{"compound": "Fe₂Mo₃O₁₂", "space_group": "R-3c", "system": "element: Li", "method": "r2SCAN+U", "capacity on filling it with Li [mAh/g]": 45}